Computed values

Compound, Symmetry, Case, Functional, Remark, Result
amorphous InGaZnO4 (cooled at 3 K/ps), -, "O atom (bonded to 2 In and 2 Zn; 3.77 Å from the defect) at interstitial H (charge -1; as a hydroxyl; nearest metals Ga at 2.2 Å, In at 2.5 Å, Zn at 2.6 Å, Ga at 2.7 Å and Ga at 2.8 Å)", LAK on r2SCAN geometries, "such values missed their lab check; a learned potential made the glass; it may ionize in a larger cell; metals trap two of the electrons, and in HSE06 such forms are almost never as stable as charge +1; includes a lasting rearrangement of the glass; the sign means little, as η is near 1", ¹⁷O quadrupole coupling constant (C_Q) -2.72 MHz
Ru, "P6₃/mmc, No. 194", "unsupported nanowire of diameter 0.8 nm with its axis along [21̄1̄0], made, periodic cell containing 10 atoms", RPBE on rescaled r2SCAN geometries, this method missed its lab check on elements' work functions, Φ 4.46 eV
"tetragonal (P42/nmc) phase of Hf₀.₅Zr₀.₅O₂ doped with Y on 18.8% of cation sites, with 4.69% of the O sites vacant for charge compensation", -, "unstressed, disorder represented by a single Hf₁₃Zr₁₃Y₆O₆₁ quasirandom cell", HSE06 on r2SCAN+rVV10 geometries, "not checked against measurements; the polar phase is strongly distorted; a more distorted form of the stress-free polar phase is lower; the tetragonal cell is distorted, and is tetragonal only on average; nearer to cubic than to tetragonal", "HOMO energy relative to the polar Pca2_1 phase, anion-aligned -0.06 eV; E_CBM − E_CBM(polar Pca21 phase), aligned at the anions 0.17 eV"
amorphous phase of In-Ga-Zn-O with 2:2:1 cation stoichiometry, -, "O atom (bonded to 2 In and 1 Ga; 1.67 Å from the defect) at interstitial H (charge -1; as a hydroxyl; nearest metals Ga at 2.3 Å, In at 2.6 Å, In at 2.7 Å, Ga at 2.7 Å and In at 2.9 Å)", DFT (r2SCAN), "such values missed their lab check; a learned potential made the glass; the structure isn't a minimum in HSE06; metals trap two of the electrons, and in HSE06 such forms are almost never as stable as charge +1", ¹⁷O quadrupole coupling constant (C_Q) 5.07 MHz; quadrupolar asymmetry parameter η_Q 0.73